DFT results

With G0W0@r2SCAN, we obtain for tetragonal MnAl3 (space group I4/mmm) (start: r²SCAN) a G0W0 quasiparticle weight at the Fermi level (r2SCAN starting point) of 0.68, a Fermi-level band narrowing in r2SCAN-based single-shot GW of 5 % and an occupied quasiparticle bandwidth from one-shot GW on r2SCAN of 11.84 eV.